r2SCAN molecular dynamics gives the recoil ejection of Sr from the surface of bare tetragonal SrTiO3(001), TiO2-ended (Sr sitting 1.85 Å below the top atom, 12-fold coordinated to substrate O, one run after a 21.69 eV kick straight out along the normal, lateral cell area 1.21 nm², 0 K) a peak retarding force on the recoiling strontium atom of 7.91 eV/Å, a Sr height change z − z_0 at the peak restoring force of 1.16 Å, a θ_exit (from the surface normal, as the Sr comes clear) of 1 °, an E_kin,∥(Sr) on clearing the surface of 0.00 eV, an instantaneous kinetic energy of the substrate atoms as the Sr breaks clear of 5.59 eV and a max atomic displacement (slab atoms, at the time of Sr escape) of 0.96 Å.